Simulation summary

I⁻ formation from gaseous RuOI by electron-induced ion-pair dissociation, leaving RuO⁺ by PBE0-D3(BJ)//ωB97X-D3(BJ) (remark: not checked against measurements; a ground state's spin is unsure) → 0 K thermochemical threshold energy 8.39 eV
gas-phase dissociative ionization e⁻ + GeCl(OEt) → GeCl⁺ + OEt + 2 e⁻ by CCSD(T)//ωB97X-D3(BJ) (remark: not checked against measurements; a structure keeps a stray imaginary mode) → 0 K thermochemical threshold energy 11.39 eV
gas-phase ion-pair formation e⁻ + SbH2(NEtMe) → SbH2⁻ + NEtMe⁺ (rearranged) + e⁻ by PBE0-D3(BJ)//ωB97X-D3(BJ) (remark: not checked against measurements) → 0 K thermochemical threshold energy 5.89 eV
dissociative ionization of gaseous BF3(NH3) into BF2(NH3) + F⁺ + 2 e⁻ by electron impact by B2GP-PLYP-D3(BJ)//ωB97X-D3(BJ) (remark: not checked against measurements) → 0 K thermochemical threshold energy 24.69 eV
gas-phase DEA reaction CH2FO + e⁻ → HCOF⁻ + H, parent molecule: fluoromethoxy radical by CCSD(T)//ωB97X-D3(BJ) (remark: not checked against measurements) → 0 K thermochemical threshold energy 1.03 eV
dissociative electron attachment to gas-phase Ir(NH2) giving Ir⁻ + NH2 by ωB97M-V//ωB97X-D3(BJ) (remark: not checked against measurements) → 0 K thermochemical threshold energy 1.71 eV
gas-phase dissociative ionization e⁻ + ZrF3(NMe2) → ZrF2(NMe2) + F⁺ + 2 e⁻ by r2SCAN-D4//ωB97X-D3(BJ) (remark: not checked against measurements) → 0 K thermochemical threshold energy 24.13 eV
dissociative electron attachment to gas-phase Sn(O2CH) giving O2CH⁻ and Sn by r2SCAN-D4//ωB97X-D3(BJ) (remark: not checked against measurements; an atom's spin-orbit lowering may be too small) → 0 K thermochemical threshold energy 0.74 eV
Hf(OH)⁺ + O + 2e⁻ channel in electron ionization of gaseous HfO(OH) by CCSD(T)//ωB97X-D3(BJ) (remark: not checked against measurements) → 0 K thermochemical threshold energy 13.79 eV
gas-phase dissociative electron attachment e⁻ + Ir(hfac)(cod) → Ir(hfac)⁻ + cod, cod: 1,5-cyclooctadiene, hfac: hexafluoroacetylacetonato by r2SCAN-D4//ωB97X-D3(BJ) (remark: not checked against measurements) → 0 K thermochemical threshold energy 3.41 eV
gas-phase DEA reaction HfHCl3 + e⁻ → HfCl3⁻ + H by r2SCAN-D4//ωB97X-D3(BJ) (remark: not checked against measurements) → 0 K thermochemical threshold energy 2.06 eV
gas-phase dissociative electron attachment e⁻ + SeHPh → SeH⁻ + Ph by r2SCAN-D4//ωB97X-D3(BJ) (remark: not checked against measurements) → 0 K thermochemical threshold energy 0.90 eV